First-principles data

1. wurtzite AlN in P63mc, N on Al's site, charge -2, spin 1, about Cs symmetry, nucleus: Al with 4 N at 1.81 to 1.96 Å, 2.41 Å from the atom with the most spin: r2SCAN on HSE06 geometries (remark: the isotropic part lacks core polarization) isotropic ²⁷Al HFCC -3.29 MHz, axial part b of the aluminum-27 hyperfine interaction (A∥ = A_iso + 2b) 1.58 MHz
2. clean C54-TiSi2(001) slab, C atom (bonded to O and Co, and to 2 Si and Ti of the surface) of intact adsorbed CoCp(CO)2, areal coverage of 0.64 per square nanometer: r2SCAN ΔSCF on r2SCAN+rVV10 geometries (remark: not checked against measurements; the thin slab distorts; the surface is metastable, as it has a lower form; at best metastable, as a reacted form is lower; a bond of the surface opens) shift in carbon 1s binding energy from that of carbon bonded to oxygen and cobalt in dicarbonyl(cyclopentadienyl)cobalt vapour, once the work function of the surface without the adsorbate is added -4.87 eV, initial-state part of the C 1s shift (relative to C bonded to O and Co in gaseous CoCp(CO)2, after adding the adsorbate-free surface's work function) -1.35 eV, final-state (screening) part of the C 1s shift (relative to C bonded to O and Co in gaseous CoCp(CO)2, after adding the adsorbate-free surface's work function) -3.52 eV
3. amorphous In-Ga-Zn oxide (In:Ga:Zn = 5:1:6), Zn atom (with a share of the trapped electrons; neighbours O at 1.94, 1.96 and 2.03 Å; nearest metal In at 2.64 Å; 2.23 Å from the defect) at an O vacancy (charge 0; the missing O was bonded to 2 In and 2 Zn; nearest metals In at 1.4 Å, Zn at 2.2 Å, Zn at 2.6 Å, Zn at 2.6 Å and In at 2.7 Å): r2SCAN meta-GGA (remark: not checked against measurements; a learned potential made the glass; with the core hole its sign may differ) Zn 1s XPS binding energy shift (initial-state approximation) referenced to the mean of all Zn sites in the defect-free film 0.80 eV, change in the atom's initial-state Zn 1s binding energy on introducing the defect 0.65 eV
4. Si(100)-(2×1):H with one H per dimer atom, reaction [C4H9O3P]H* + HfCl4 → [C4H9O3P]HfCl3* + HCl at a full inhibitor layer of butylphosphonic acid (bound by BuPO3H2 + H* → PC4H10O3* + H2; 5.1 per nm²), less one molecule per cell,, at a gas pressure of 10 Pa, in a 1.18 nm² simulation cell: transition-state theory on HSE06-D3(BJ)//r2SCAN+rVV10 (remark: not checked against measurements; from a constrained structure, not a true saddle; the products lie above the transition state; with estimated vibrations) Arrhenius parameter E_a for the rate constant from the adsorbed state at 250 °C 1.22 eV, common logarithm of the forward reaction rate coefficient (per second, from the adsorbed state) at 250 °C 1.4, log10 of the reaction probability at 250 °C -6.0
5. hexafluorobutadiene adsorbed on dried amorphous SiO2, with strained, exposed Si and 1.4 free OH per nm², coverage 0.69 per nm², intact: r2SCAN+rVV10 (remark: one small patch, and a learned potential made the glass; the surface is metastable, as it has a lower form; at best metastable, as a reacted form is lower in r2SCAN+rVV10) min. d(H···F), H-bond with surface O-H as the donor 1.95 Å
6. a-SiCN:H (39 at.% H, Si36N22C28H54), reaction Si-C + HF → Si-F + H-C of one molecule with one Si-C bond, for one 1.89 Å bond chosen to give a low-energy product, with 1 H, 1 N and 2 C around the Si under attack and 1 H plus 3 Si around the leaving C, at 90°, 110° and 146° to the bond: r2SCAN+rVV10 (remark: barely checked against measurements; the glass is a bond-switching model; probably about 0.2 eV too low, to judge by coupled cluster on molecules) TS energy (relative to the isolated molecule and bare glass) 0.61 eV, activation energy relative to the molecule's lowest-energy state next to the bond 0.99 eV
7. gaseous MoF5(NH2), name: amidopentafluoromolybdenum: ωB97M-V//ωB97X-D3(BJ) energy of the relaxed cation relative to the cation at the neutral geometry -1.32 eV, negative-ion energy change on relaxing from the neutral's geometry -0.73 eV
8. amorphous Al2O3 with 7.2 OH per nm², reaction C6H4N3* + H2 → benzotriazole + H* at a full inhibitor layer of benzotriazole (bound by benzotriazole + OH* → C6H4N3* + H2O; 3.6 per nm²), 1.11 nm² cell: r2SCAN+rVV10 (remark: one patch of a glass that a learned potential made; other bonds change too; the slab has a lower form) length of the new H-Al bond in the product 1.72 Å
9. clean (0001) surface of β-Si3N4, Cl atom (bonded to Si of the surface) of reacted SiH2Cl2 (split into ClH2Si (on N and Si) and Cl (on Si)), areal coverage of 0.67 per square nanometer: PBEsol ΔSCF on r2SCAN+rVV10 geometries (remark: its lab check passed, but had no case like this; the surface is metastable, as it has a lower form; other products may be lower) Cl 2p3/2 XPS peak position on a binding-energy scale zeroed at the adsorbate-free surface's vacuum level and calibrated with one measured line 205.17 eV
10. 3-layer stack of α-In2Se3 (fourfold side down) in AbBcA BcCaB CaAbC stacking, registry given bottom first, anions in caps: DFT-LDA (remark: not checked against measurements; rough, as the gap is nearly or fully closed) vacuum-aligned VBM (upper-side vacuum) -6.486 eV, E_CBM w.r.t. the vacuum above the top surface -6.565 eV
11. the gas-phase dissociative electron attachment e⁻ + TaFCl → TaF⁻ + Cl: r2SCAN-D4//ωB97X-D3(BJ) (remark: not checked against measurements; a ground state's spin is unsure) thermochemical threshold at 0 K 4.61 eV
12. InGaZnO4 in the amorphous state, O atom (bonded to 2 In and 2 Ga; to 3 In and 2 Ga without the defect; 3.65 Å from the defect) at interstitial H (charge -1; as a hydroxyl; nearest metals Ga at 2.3 Å, In at 2.4 Å, Ga at 2.4 Å, Ga at 2.6 Å and In at 3.0 Å): r2SCAN meta-GGA (remark: not checked against measurements; a learned potential made the glass; metals trap two of the electrons, and in HSE06 such forms are almost never as stable as charge +1; includes a lasting rearrangement of the glass; without the cell's charged background, about 0.2 eV higher per unit of positive charge; with the core hole its sign may differ) O 1s XPS binding energy shift (initial-state approximation) referenced to the mean of all O sites in the defect-free film 0.22 eV, change in the atom's initial-state O 1s binding energy on introducing the defect -0.23 eV
13. gaseous IrCl3(NH2), name: amidotrichloroiridium: B2GP-PLYP-D3(BJ)//ωB97X-D3(BJ) (remark: not checked against measurements; a ground state's spin is unsure) vertical detachment energy of the anion 4.02 eV
14. bare NiSi(010), in the setting Pnma, whose b is the shortest axis, Cl atom (bonded to Zr, and to Ni of the surface) of intact adsorbed ZrCl4, coverage 0.89 per nm²: RPBE ΔSCF on r2SCAN+rVV10 geometries (remark: its lab check passed, but had no case like this; the thin slab distorts; the surface is metastable, as it has a lower form; a bond of the surface opens) Cl 2p3/2 core-level binding energy (CLBE, Fermi-level reference, aligned to one measured peak) 198.58 eV
15. polar orthorhombic (Pca21) Hf0.5Zr0.5O2 with Lu on 12.5% of the cation sites and Ta on 12.5% of the cation sites, stress-free, one quasi-random Hf12Zr12Lu4Ta4O64 cell, uniform polarization reversal with oxygen crossing the cation planes, through Pbcm: DFT (PBEsol) (remark: the same calculation in r2SCAN+rVV10 missed its lab check; real films switch at far lower fields) ideal coercive field from the steepest point of the switching energy profile, forward 17.0 MV/cm, backward-switching intrinsic E_c, from the steepest gradient of the energy–polarization path 17.8 MV/cm
16. an isolated pair of neutral N and Tl atoms, lowest electronic state found, classical scattering by the repulsive part of the potential, Tl striking N at rest, by laboratory energy: scalar-relativistic r2SCAN (remark: not checked against measurements) nuclear stopping cross-section S_n(E) at E = 1559 eV 572 eV Å², nuclear stopping cross-section S_n(E) at E = 4677 eV 1030 eV Å², nuclear stopping cross-section S_n(E) at E = 15591 eV 1760 eV Å², nuclear stopping cross-section S_n(E) at E = 46774 eV 2510 eV Å²